rhombohedral ordered RbO<sub>3</sub>I<sub>0.5</sub>Br<sub>0.5</sub> (R3m, rhombohedral) was studied in r²SCAN, where its cell length a equals 6.318 Å, its lattice parameter c equals 16.03 Å, its density ρ equals 4.259 g/cm3, its mean distance to the closest neighbouring atom equals 2.006 Å, its shortest I nearest-neighbour distance equals 1.809 Å and its first-shell I bond distance (max.) equals 1.809 Å.